Simulation summary

## α-cristobalite SiO2(101) surface with 4.9 single silanol groups per nm², band of the O-H stretch of weakly hydrogen-bonded OH bonded to Si (one mode per cell) at the reacting site before the step O-H* + InMe3 → O-InMe2* + CH4, cell area 1.6 nm²
rev-vdW-DF2 results
bond length averaged over the stretching bonds: 0.981 Å

## bare Si(001) slab with the (2×1) reconstruction, band of the Ge-H stretch of GeH bonded to three Si (one mode per cell) at the reacting site after the step SiH3CH3(g) → SiH2CH3* + H* (at neighbouring atoms of two dimers in one row (bare Ge and bare Ge)), cell area 2.4 nm²
DFT (PBEsol) results
remark: the product may have lower forms
bond length averaged over the stretching bonds: 1.552 Å